DFT results

PET-OMat-S (machine-learned potential) run on PbSnS2 in R-3m (remark: without LO-TO splitting) finished: ω_max(Γ) = 224 cm^-1
r2SCAN meta-GGA run on Hf4SnPbAs6 in I-42m, -0.8% biaxial strain in the (100) plane finished: cell volume per atom = 20 A^3/atom
PET-OMat-S (machine-learned potential) run on B4 magnesium selenide, +0.75% biaxial strain parallel to (11-20) finished: strain energy = 0.643 meV atom⁻¹, avg. in-plane stress (+ = tension) = 0.502 GPa
AM05 run on LiRhS2 in P-3m1 finished: electron effective mass m* = 0.60 m₀